We ran r2SCAN+rVV10 on the band of the Si-H stretch of SiH3 bonded to Si (3 modes per cell) at the reacting site after the step SiH4(g) → SiH3* + H* (at two bonded surface atoms (bare Si and bare Si)) on Si(110) slab with H atoms on the remaining surface sites (cell area 1.3 nm²) (remark: the product may have lower forms) and found that its avg. bond length (stretching bonds) is 1.485 angstrom and its bond-projected interatomic force constant in Cartesian coordinates is 16.6 eV/Å².
We ran rev-vdW-DF2 on the band of the O-H stretch of OH bonded to Si (2 modes per cell) on amorphous SiO2 with 4.1 OH per nm² (1.5 nm² cell) (remark: one small patch, and a learned potential made the glass) and found that its avg. bond length (stretching bonds) is 0.970 angstrom.